First-principles data

ZnS (zinc sulfide) in No. 216, full 60° dislocation, Burgers vector 1/2⟨110⟩, line along ⟨110⟩, glide plane (111), core structure: glide set, with a 5/7 ring and a single period, dipole array with cores 19 Å apart; r2SCAN (remark: not checked against measurements); shortest Zn-S bond (at the S core) 2.26 Å; longest Zn-S bond (at the S core) 2.47 Å; S-S bond length (at the S core) 2.11 Å